Calculated properties

Calculations on a (100)-oriented orthorhombic PbSbO$_{2}$I surface (Cmcm) (thickness t = 5.7 Å) with HSE06 yield an E$_{vac}$ − E$_{VBM}$ of 6.81 eV. With HISS, we obtain for a sheet of PH4Br (P4/nmm) (2 layers) an E$_{vac}$ − E$_{VBM}$ of 8.16 eV. With r²SCAN+rVV10, we obtain for a (100)-oriented tetragonal Pb$_{3}$Sn$_{2}$SeTe$_{4}$ surface (I4/mmm) (thickness t = 8.9 Å) an E$_{vac}$ − E$_{VBM}$ of 4.61 eV. Calculations on a selenium substitutional on tellurium (Se$_{\mathrm{Te}}$) (6-fold site) in a sheet of ordered As$_{2}$S$_{1.5}$Te$_{1.5}$ (1/6 substitution) with PBEsol+D3(BJ) (remark: doubtful) yield an E$_{vac}$ − E$_{VBM}$ of 5.93 eV. With HSE06, we obtain for a (11$\bar{2}$0)-oriented rhombohedral YAlCO surface (R$\bar{3}$m) (thickness t = 6.9 Å) an E$_{vac}$ − E$_{VBM}$ of 3.81 eV. With MS-B86bl, we obtain for a (010)-oriented monoclinic ordered GaP$_{0.5}$As$_{0.5}$ surface (P2$_{1}$/m) (thickness t = 13.7 Å) an E$_{vac}$ − E$_{VBM}$ of 4.87 eV. Calculations on a sheet of MoSSe (Pmmn) (1 layer) with rVV10 yield an E$_{vac}$ − E$_{VBM}$ of 5.72 eV. Calculations on a (010)-oriented monoclinic ordered AlP$_{0.8}$As$_{0.2}$ surface (Cm) (thickness t = 3.9 Å) with PBEsol yield an E$_{vac}$ − E$_{VBM}$ of 5.96 eV. With HSE06, we obtain for a (11$\bar{2}$0)-oriented rhombohedral KBiSSe surface (R3m) (thickness t = 10.4 Å) an E$_{vac}$ − E$_{VBM}$ of 4.88 eV. Calculations on the (11-20) surface of Na4AgCl5 (R-3m) (7.9 Å film) with TASK yield an E$_{vac}$ − E$_{VBM}$ of 5.41 eV. With HSE06, we obtain for a (100)-oriented tetragonal ordered In$_{0.6}$Ga$_{0.4}$P surface (I$\bar{4}$m2) (thickness t = 6.0 Å) an E$_{vac}$ − E$_{VBM}$ of 5.59 eV. Calculations on a (001)-oriented orthorhombic perovskite lanthanum yttrium oxide surface (thickness t = 11.7 Å) with r²SCAN+D3(BJ)-ATM yield an E$_{vac}$ − E$_{VBM}$ of 5.00 eV. With optPBE-vdW, we obtain for a (001)-oriented monoclinic BaAgSbSe$_{3}$ surface (P2$_{1}$/m) (thickness t = 9.0 Å) an E$_{vac}$ − E$_{VBM}$ of 5.52 eV. Calculations on a lead substitutional on tin (Pb$_{\mathrm{Sn}}$) in a sheet of Hf$_{2}$SnSe$_{6}$ (1/4 substitution) with sX-LDA yield an E$_{vac}$ − E$_{VBM}$ of 6.50 eV. With r²SCAN, we obtain for a Ba2AuN(11-20) slab (R-3m, No. 166) (t_film = 6.0 Å) an E$_{vac}$ − E$_{VBM}$ of 2.76 eV. Calculations on a (11$\bar{2}$0)-oriented rhombohedral Cd$_{4}$ZnSTe$_{4}$ surface (R3m) (thickness t = 8.9 Å) with r²SCAN yield an E$_{vac}$ − E$_{VBM}$ of 5.64 eV. With PBEsol, we obtain for a neutral oxygen-site vacancy (V$_{\mathrm{O}}$) (2-fold site) in a sheet of copper sulfate (supercell of 24 atoms) (remark: doubtful) an E$_{vac}$ − E$_{VBM}$ of 7.12 eV. Calculations on a (010)-oriented monoclinic FeSeS surface (P2$_{1}$/c) (thickness t = 11.0 Å) with PBEsol yield an E$_{vac}$ − E$_{VBM}$ of 5.01 eV. Calculations on a (100)-oriented tetragonal lanthanum vanadate surface (P4/nbm) (thickness t = 8.6 Å) with HSE06 yield an E$_{vac}$ − E$_{VBM}$ of 7.98 eV. With LDA, we obtain for an atomically thin sheet of monoclinic Mo$_{2}$SSe$_{2}$Te (Cm) (1-layer slab) (remark: doubtful) an E$_{vac}$ − E$_{VBM}$ of 5.45 eV. Calculations on the (010) surface of Pb2HgO2Cl2 (C2/m) (9.7 Å film) with HSE06 yield an E$_{vac}$ − E$_{VBM}$ of 6.41 eV. Calculations on a Br_Cl center in a sheet of Cl4GaOTa (substitution level 1/16) with HLE17 yield an E$_{vac}$ − E$_{VBM}$ of 8.81 eV. With r²SCAN, we obtain for a (10$\bar{1}$0)-oriented rhombohedral AcOH surface (R$\bar{3}$m) (thickness t = 4.8 Å) an E$_{vac}$ − E$_{VBM}$ of 3.84 eV. Calculations on an atomically thin sheet of TiSn$_{4}$S$_{5}$Se$_{5}$ with r²SCAN+D3(BJ)-ATM (remark: doubtful) yield an E$_{vac}$ − E$_{VBM}$ of 6.22 eV.